First-principles data

Q: What does LDA give for the (100) surface plane of Co-Pd compound CoPd in Pmmn (6.6 Å thick)?
A: The net magnetic moment μ is 1.12 Bohr magnetons per atom.

Q: What does PBE give for rutile vanadium dioxide(100) surface in P4$_{2}$/mnm (6.8 Å thick)?
A: The net magnetic moment μ is 0.33 Bohr magnetons per atom.

Task: estimate the r²SCAN result for half-Heusler DyPtBi.
Answer: net magnetic moment μ 1.63 Bohr magnetons per atom

Task: estimate the PBEsol result for the (11-20) surface of CoFe in P-6m2 (8.7 Å film).
Answer: net magnetic moment μ 2.25 Bohr magnetons per atom

Task: estimate the PBE result for the (110) surface of NiCu in C2/m (4.8 Å film).
Answer: net magnetic moment μ 0.22 Bohr magnetons per atom

Task: estimate the PBEsol result for InGaCuO$_{4}$ (indium gallium copper oxide) in R3m.
Answer: net magnetic moment μ 0.14 Bohr magnetons per atom

Q: What does r²SCAN give for the (0001) surface plane of Mn-Fe compound Mn$_{3}$Fe$_{4}$ in R$\bar{3}$m (5.6 Å thick)?
A: The net magnetic moment μ is 3.12 Bohr magnetons per atom.

Task: estimate the PBEsol result for the (010) surface of PtNiCu2 in Cm (4.0 Å film).
Answer: net magnetic moment μ 0.23 Bohr magnetons per atom